Task: estimate the optB88-vdW//rev-vdW-DF2 result for the dissociation of adsorbed AlCl3 into adsorbed AlCl2 and Cl on Ru(0001) (remark: this method puts whole depositions too far uphill).
Answer: reaction energy relative to isolated adsorbed species, without coadsorbate interactions -0.29 eV

Q: What does rev-vdW-DF2 give for cyclo[CH(O)CHCHCHCH]_ads → Cp_ads + O_ads on the (321) facet of Mo?
A: The O–C distance in the transition state, breaking bond is 1.81 Å, the TS imaginary mode frequency with a frozen slab (absolute value) is 462 1/cm, the total net Bader charge of the adsorbed species in the TS geometry is -1.67 e and the ZPE correction to the forward barrier is -0.04 eV.